Simulation summary

[r2SCAN+rVV10] hydrogenated amorphous silicon carbonitride (SiCN:H) with 39% H (modelled as Si36N22C28H54), reaction Si-C + HCl → Si-Cl + H-C of one molecule with one Si-C bond, at one 1.91 Å bond picked as typical, with the attacked Si bonded to 1 N and 3 C, and the leaving C to 4 Si at angles of 99°, 102° and 108° to the bond, in the product (remark: the glass is a bond-switching model; the molecule splits at another bond first): distance between the attacked Si and the leaving C = 3.35 Å, internuclear distance r between the attacked silicon and the chlorine of the attacking molecule = 2.11 Å, separation between the incoming molecule's Cl and the transferred H = 2.66 Å, d(C_leaving–H_transferred) = 1.09 Å
[r2SCAN+rVV10] carbon-doped oxide (SiCOH) with two CH3 for every three Si (amorphous Si27C18O45H54 model), reaction Si-CH3 + NH3 → Si-NH2 + CH4 of one molecule with one Si-CH3 bond, at one 1.83 Å bond picked for a low product, with the attacked Si bonded to 3 O and 1 C, and the leaving C to 3 H and 1 Si at angles of 110°, 111° and 113° to the bond, with the molecule beside it, before it reacts (remark: the glass is a bond-switching model): distance between the attacked Si and the leaving C = 1.83 Å, internuclear distance r between the attacked silicon and the nitrogen of the attacking molecule = 4.44 Å, separation between the incoming molecule's N and the transferred H = 1.02 Å, d(C_leaving–H_transferred) = 4.75 Å